Calculated properties

formula	symmetry	case	theory	density of states within about 0.2 eV of the Fermi level [states/eV per atom]
orthorhombic CuSn4	Ccce, #68	-	PBE	0.416
monoclinic CaZrCo4Si4	C2/m, #12	-	PBEsol	0.539
AlCu	C2/m	(100) surface, 17.3 Å film	PBE	0.319
(100) tetragonal Hf4CN2 surface	I-4m2, #119	11.3 Å film	PBE	0.493